Simulation summary

Compound; Space group; Method; Remark; Mixing enthalpy with respect to Pnma ScMnSi and Pnma ScMnGe [meV atom⁻¹]
Sc₂Mn₂SiGe; Pmn2₁; HISS; "not the ground state; doubtful: it includes the strain energy of another functional's geometry"; -3.106